First-principles data

According to r2SCAN, B2 ZrRu [Pm-3m] has a Re(ε) at 633 nm of 4.1 and an imaginary part of the dielectric function at 633 nm of 23.

At the r2SCAN level, CoRu2Zr3 [P4/mmm, no. 123] shows a Re(ε) at 633 nm of 7.0 and an imaginary part of the dielectric function at 633 nm of 21.